GaZnLa (space group C2/m, No. 12)
functional: HSE
remark: doubtful: it includes the strain energy of another functional's geometry
ΔE relative to Imm2: -7.04 meV per atom

TiPtO4 (space group C2/m)
functional: DFT-LDA
remark: doubtful: it includes the strain energy of another functional's geometry
ΔE relative to Imm2: 191.0 meV per atom

AlAgY (space group P6̄2m, No. 189)
functional: DFT-LDA
remark: doubtful: it includes the strain energy of another functional's geometry
ΔE relative to Imm2: 7.94 meV per atom